Calculated properties

Formula	Symmetry	System	Functional	Remark	Result
TiNb$_{2}$Mo$_{3}$	#38	-	r²SCAN+SOC	-	density of states within about 0.2 eV of the Fermi energy 0.961 states/eV per atom
AgIn$_{2}$PSe$_{2}$	#119	-1% (001) biaxial strain	HSE06	-	calculated minimum direct band gap 0.881 eV; energy difference ΔE with respect to the unstrained lattice 1.106 meV per atom; mean in-plane stress (negative in compression) -0.650 GPa
CaAl2Si2-type BaMg$_{2}$As$_{2}$	#164	-	PET-OMAD-S (machine-learned potential)	-	κ$_{l}$,avg (300 K) 4.816 W/(m·K); κ$_{lat}$ ⊥ c at room temperature 5.066 W/(m·K); phonon thermal conductivity along the c-axis at room temperature 4.317 W/(m·K); isotropic average of the lattice thermal conductivity tensor at room temperature in the absence of isotopic disorder 4.865 W/(m·K)
SnGe$_{2}$O$_{6}$	#162	-	LDA	-	elastic stiffness constant C$_{33}$ 291.2 GPa; elastic stiffness constant C$_{44}$ 127.8 GPa; Voigt-Reuss-Hill Poisson ratio ν$_{VRH}$ 0.275; longitudinal sound velocity v$_{l}$ (polycrystalline) 7.495 km s⁻¹; transverse elastic wave velocity in the polycrystal 4.175 km s⁻¹; Θ$_{D}$ (elastic) 638.8 K
LiAgGa$_{2}$S$_{4}$	#121	+2.4% (001) biaxial strain	LDA	without LO-TO splitting	ω$_{max}$(Γ) 445 1/cm
RbNa2H3	Immm	+1.5% uniaxial strain along [001]	r²SCAN0	-	calculated VBM–CBM gap 5.03 eV
NaLaHf2O6	R3	-	r²SCAN	-	ε$_{s}$ 45.9
ReFe$_{4}$	#139	-	TM	-	magnetic moment per atom 1.82 μB/atom
HfTi$_{3}$CN$_{2}$	#44	-	r²SCAN+SOC	-	density of states within about 0.2 eV of the Fermi energy 0.645 states/eV per atom
RbAuS	#187	-	SCAN+rVV10	-	density of states within about 0.2 eV of the Fermi energy 0.057 states/eV per atom
Hf$_{4}$C$_{3}$N	#123	-	PET-MAD-S 1.6 (machine-learned potential)	-	mean atomic volume 12.3 Å3/atom
BaIrRh	Imma	-	MACE-MPA-0 (machine-learned potential)	-	Hill shear modulus 33.72 GPa; VRH-averaged elastic modulus E 91.91 GPa; Voigt-Reuss-Hill Poisson ratio ν$_{VRH}$ 0.363; longitudinal sound velocity v$_{l}$ (polycrystalline) 3.689 km s⁻¹; transverse elastic wave velocity in the polycrystal 1.712 km s⁻¹; Θ$_{D}$ (elastic) 208.7 K